DFT results

* NbTi2Mo2S10 in Cm, neutral S vacancy (site 4 of 10), 30-atom cell, from the pure elements: rVV10 formation enthalpy 2.16 eV
* Na3TeH in Pm-3m, neutral Cu interstitial, 40-atom cell, from the pure elements: DFT-PBEsol (remark: doubtful) formation enthalpy 2.78 eV